formula & space group & theory & remark & V$_2$B$_3$–V$_2$Al$_3$ mixing energy (Cmcm endmembers as reference) [meV atom⁻¹] \\
\hline
V4AlB5 & Amm2 & r2SCAN & doubtful: the cell and its end members may not have kept one structure & 87.04 \\